Simulation summary

Crystal	Symmetry	Functional	Calculated direct band gap [eV]	Density [g cm⁻³]	Energy above the convex hull of competing phases [meV/atom]
Al4 In1 P5	C2, No. 5	r2SCANh	2.36	2.93	7